| compound | symmetry | system | functional | result |
|---|---|---|---|---|
| Co3 Ni5 | P4/mmm | - | HSE12s | DOS within ~0.2 eV of EF 0.355 states/eV per atom; spin polarisation of the electronic states near the Fermi level -36.45 %; largest on-site spin moment 2.282 μ_B |
| S4 Zr5 | I4/m | at 10 GPa | GFN1-xTB (tight binding) | DOS within ~0.2 eV of EF 1.932 states/eV per atom |
| Au1 S2 V1 | R-3m | at 20 GPa | HSE06 | DOS within ~0.2 eV of EF 0.256 states/eV per atom; average Fermi velocity 5.752 10⁵ m/s |
| Nb1 Se6 W2 | Cm | - | rev-vdW-DF2 | DOS within ~0.2 eV of EF 0.426 states/eV per atom |